Calculated properties

With r2SCAN+rVV10, we obtain for an inhibitor layer of butanal (bound by butanal + H* → C4H9O*) on dimerized Si(100)-(2×1) surface saturated with one H atom per dimer atom (A = 1.18 nm² per cell) (remark: this method missed its lab check on layers' densities and losses; this layer may not form) an incremental reaction energy per molecule from 0 to 0.8 molecules per nm² of -1.90 eV, an incremental reaction energy per molecule from 0.8 to 1.7 molecules per nm² of -1.92 eV, an incremental reaction energy per molecule from 1.7 to 2.5 molecules per nm² of -1.95 eV, an incremental reaction energy per molecule from 2.5 to 3.4 molecules per nm² of -2.09 eV, an incremental reaction energy per molecule from 3.4 to 4.2 molecules per nm² of -1.88 eV and an incremental reaction energy per molecule from 4.2 to 5.1 molecules per nm² of -2.10 eV.

Calculations on an ordered monolayer of the thiol C11H24S (R-SH → RS* + H*, R = undecyl, H* on a surface anion) on bare monoclinic HfO2(001) with r2SCAN+rVV10 on rev-vdW-DF2 geometries (remark: not checked against measurements; a small difference, which magnifies errors; at one density or more, includes a rearrangement of the surface) yield a differential reaction energy per molecule from 2.53 to 3.79 molecules/nm² (negative = favorable) of -2.7 eV.

Calculations on an inhibitor layer of imidazole (bound by imidazole → C3H3N2* + H*, opening a bond of the surface) on a-Si3N4 with 4.3 NH2/nm² and 4.3 NH/nm² (A = 1.16 nm² per cell) with HSE06-D3(BJ)//r2SCAN+rVV10 (remark: r2SCAN+rVV10 missed its lab check on layers' densities and losses; one patch of a glass that a learned potential made; sensitive to the site; the slab has a lower form; this layer may not form) yield an incremental reaction energy per molecule from 0 to 0.9 molecules per nm² of -1.42 eV.

With rev-vdW-DF2//r2SCAN+rVV10, we obtain for an inhibitor layer of pentanenitrile (bound by BuCN → C5H8N* + ½ H2) on bare Cu(111) surface (A = 1.48 nm² per cell) (remark: r2SCAN+rVV10 missed its lab check on layers' densities and losses; the full layer is unfavourable at 200 °C and 100 Pa; this layer may not form) an incremental reaction energy per molecule from 5.4 to 6.1 molecules per nm² of 0.47 eV and an incremental reaction energy per molecule from 6.1 to 6.7 molecules per nm² of 1.02 eV.

Calculations on an inhibitor layer of butanethiol (bound by BuSH → C4H9S* + ½ H2) on Mo(110)-(2×1)-O (0.5 ML, threefold hollow sites) (A = 1.82 nm² per cell) with optB88-vdW//r2SCAN+rVV10 (remark: r2SCAN+rVV10 missed its lab check on layers' densities and losses) yield an incremental reaction energy per molecule from 3.3 to 3.9 molecules per nm² of -1.55 eV, an incremental reaction energy per molecule from 3.9 to 4.4 molecules per nm² of -1.06 eV, an incremental reaction energy per molecule from 4.4 to 5 molecules per nm² of -1.08 eV and an incremental reaction energy per molecule from 5 to 5.5 molecules per nm² of -0.37 eV.

With optB88-vdW on rev-vdW-DF2 geometries, we obtain for an ordered monolayer of the carboxylic acid C12H24O3 (R-COOH → RCOO* + ½ H2, R = 11-hydroxyundecyl) on pristine W(110) (remark: not checked against measurements; a small difference, which magnifies errors; at one density or more, a carboxylate has bent over, and binds through its carbon too) a differential reaction energy per molecule from 3.54 to 4.04 molecules/nm² (negative = favorable) of -3.1 eV.

Calculations on an inhibitor layer of tris(dimethylamino)(methyl)silane (bound by SiMe(NMe2)3 + H* → SiC5H15N2* + C2H7N) on amorphous SiO2 with 4.1×10¹⁴ OH/cm² (A = 1.45 nm² per cell) with ωB97M-V//r2SCAN+rVV10 (remark: r2SCAN+rVV10 missed its lab check on layers' densities and losses; one patch of a glass that a learned potential made; the slab has a lower form) yield an incremental reaction energy per molecule from 0 to 0.7 molecules per nm² of -1.46 eV, an incremental reaction energy per molecule from 0.7 to 1.4 molecules per nm² of -1.29 eV and an incremental reaction energy per molecule from 1.4 to 2.1 molecules per nm² of -0.82 eV.

Calculations on an inhibitor layer of ethanol (bound by EtOH + OH* → C2H5O* + H2O) on Cu2O(100) with a bridging OH density of 5.6 nm⁻², as a model of the native oxide on Cu (A = 1.43 nm² per cell) with HSE06-D3(BJ)//r2SCAN+rVV10 (remark: r2SCAN+rVV10 missed its lab check on layers' densities and losses) yield an incremental reaction energy per molecule from 0 to 0.7 molecules per nm² of -0.20 eV, an incremental reaction energy per molecule from 0.7 to 1.4 molecules per nm² of -0.21 eV, an incremental reaction energy per molecule from 1.4 to 2.1 molecules per nm² of -0.22 eV, an incremental reaction energy per molecule from 2.1 to 2.8 molecules per nm² of -0.26 eV, an incremental reaction energy per molecule from 2.8 to 3.5 molecules per nm² of -0.18 eV and an incremental reaction energy per molecule from 3.5 to 4.2 molecules per nm² of -0.20 eV.

Calculations on an inhibitor layer of (diethylamino)trimethylsilane (bound by SiMe3(NEt2) → SiC7H18N* + ½ H2) on bare Ru(0001) surface (A = 1.57 nm² per cell) with RPBE//r2SCAN+rVV10 (remark: r2SCAN+rVV10 missed its lab check on layers' densities and losses) yield an incremental reaction energy per molecule from 1.3 to 1.9 molecules per nm² of 1.29 eV.

Calculations on an inhibitor layer of butanethiol (bound by BuSH + OH* → C4H9S* + H2O) on hydroxylated monoclinic ZrO2(-111), with 4.5 bridging OH per nm² (1.33 nm² cell) with HSE06-D3(BJ)//r2SCAN+rVV10 (remark: r2SCAN+rVV10 missed its lab check on layers' densities and losses) yield an incremental reaction energy per molecule from 0 to 0.8 molecules per nm² of -0.70 eV, an incremental reaction energy per molecule from 0.8 to 1.5 molecules per nm² of -0.72 eV, an incremental reaction energy per molecule from 1.5 to 2.3 molecules per nm² of -0.68 eV, an incremental reaction energy per molecule from 2.3 to 3 molecules per nm² of -0.24 eV and an incremental reaction energy per molecule from 3 to 3.8 molecules per nm² of -0.04 eV.

Calculations on an ordered monolayer of the thiol C4H10S (R-SH → RS* + H*, R = butyl, H* on a surface anion) on bare rutile TiO2(110) with rev-vdW-DF2 (remark: not checked against measurements; sensitive to the slab's thickness; a small difference, which magnifies errors; at one density or more, protons moved, so the layer isn't quite the equation's product) yield a differential reaction energy per molecule from 2.61 to 3.49 molecules/nm² (negative = favorable) of -1.3 eV.

Calculations on an inhibitor layer of (dimethylamino)trimethylsilane (bound by SiMe3(NMe2) → SiC3H9* + C2H6N*) on clean (001) surface of C54-type TiSi2 (A = 1.57 nm² per cell) with rev-vdW-DF2//r2SCAN+rVV10 (remark: r2SCAN+rVV10 missed its lab check on layers' densities and losses; its electronic state is in doubt; the slab has a lower form) yield an incremental reaction energy per molecule from 0.6 to 1.3 molecules per nm² of -1.18 eV and an incremental reaction energy per molecule from 1.3 to 1.9 molecules per nm² of -0.40 eV.

With rev-vdW-DF2//r2SCAN+rVV10, we obtain for an inhibitor layer of benzenethiol (bound by PhSH → C6H5S* + ½ H2) on bare TiN(100) surface (A = 1.78 nm² per cell) (remark: r2SCAN+rVV10 missed its lab check on layers' densities and losses) an incremental reaction energy per molecule from 0 to 0.6 molecules per nm² of -1.83 eV, an incremental reaction energy per molecule from 0.6 to 1.1 molecules per nm² of -1.88 eV, an incremental reaction energy per molecule from 1.1 to 1.7 molecules per nm² of -1.90 eV, an incremental reaction energy per molecule from 1.7 to 2.2 molecules per nm² of -1.99 eV, an incremental reaction energy per molecule from 2.2 to 2.8 molecules per nm² of -0.90 eV and an incremental reaction energy per molecule from 2.8 to 3.4 molecules per nm² of -0.97 eV.

With r2SCAN+rVV10, we obtain for an inhibitor layer of aniline (bound by aniline + OH* → C6H6N* + H2O) on amorphous Al2O3 with 7.2×10¹⁴ OH/cm² (A = 1.11 nm² per cell) (remark: this method missed its lab check on layers' densities and losses; one patch of a glass that a learned potential made; the slab has a lower form) an incremental reaction energy per molecule from 0 to 0.9 molecules per nm² of 0.14 eV, an incremental reaction energy per molecule from 0.9 to 1.8 molecules per nm² of 0.24 eV, an incremental reaction energy per molecule from 1.8 to 2.7 molecules per nm² of 0.19 eV and an incremental reaction energy per molecule from 2.7 to 3.6 molecules per nm² of 0.57 eV.

With BEEF-vdW on rev-vdW-DF2 geometries, we obtain for an ordered monolayer of the thiol C18H38S (R-SH → RS* + H*, R = octadecyl, H* on a surface anion) on bare rutile SnO2(110) (remark: not checked against measurements; sensitive to the slab's thickness; a small difference, which magnifies errors; at one density or more, the slab's gap closes, so charge may pass between its sides) a differential reaction energy per molecule from 3.11 to 4.66 molecules/nm² (negative = favorable) of -0.7 eV.

With rev-vdW-DF2, we obtain for an ordered monolayer of the thiol C2H6S (R-SH → RS* + ½ H2, R = ethyl) on pristine Ni(111) (remark: not checked against measurements; a small difference, which magnifies errors) a differential reaction energy per molecule from 3.85 to 4.81 molecules/nm² (negative = favorable) of -1.7 eV and a differential reaction energy per molecule from 4.81 to 5.50 molecules/nm² (negative = favorable) of -1.8 eV.